| Compound | Symmetry | Functional | Heat of formation [eV per atom] |
|---|---|---|---|
| SrRh2B2N | #139 | optPBE-vdW | -0.8 |